DFT results

monoclinic ordered In<sub>0.875</sub>Al<sub>0.125</sub>As<sub>0.75</sub>Sb<sub>0.25</sub> in Pm, neutral vacancy on the As sublattice (site 6 of 6), 32-atom supercell
functional: r2SCAN
mean outward shift of the defect site's first shell of neighbours: -0.113 Å
largest shift of a host atom: 0.654 Å

trigonal C<sub>2</sub>SiZr in P3m1, neutral vacancy on the C sublattice (site 3 of 6), 36-atom supercell
functional: PBE
mean outward shift of the defect site's first shell of neighbours: 0.141 Å
largest shift of a host atom: 0.203 Å